Computed values

crystal	case	theory	remark	E_ads before reaction (negative = bound) [eV]	ΔE_rxn (separated reactants → separated products) [eV]	pre-desorption reaction energy E_rxn (vs. separated reactants) [eV]	desorption energy E_des of the gaseous product [eV]
dimerized silicon (100)-(2×1) with one Si–H bond per dimer atom	reaction Si-H* + AlMe2(OiPr) → Si-Me* + AlHMe(OiPr) (ligand's swap with surface hydrogen), in-plane supercell area of 1.18 nm²	RPBE//r2SCAN+rVV10	not checked against measurements	0.40	0.10	0.40	-0.30